Computed values

Task: estimate the r²SCAN+D3(BJ) result for Ag2Au2TeSe (Cmm2).
Answer: average nearest-neighbor distance around Au (CN = 6) 2.773 Å

Q: What does r²SCAN give for AgNi2Au2Sn (Imm2)?
A: The average nearest-neighbor distance around Au (CN = 6) is 2.643 Å.

Task: estimate the r²SCAN result for BaPtAu4 intermetallic (Cmmm).
Answer: average nearest-neighbor distance around Au (CN = 6) 2.820 Å